DFT results

crystal	space group	system	theory	remark	E_surf [J m⁻²]
CaIr2GaSi	P4/nmm	(100) surface, 4.1 Å film	GGA-PBEsol	-	1.62
Au5Ta (10-10) surface	P-62m, no. 189	8.5 Å thick film	r2SCAN+SOC	doubtful: it includes the strain energy of another functional's geometry	1.39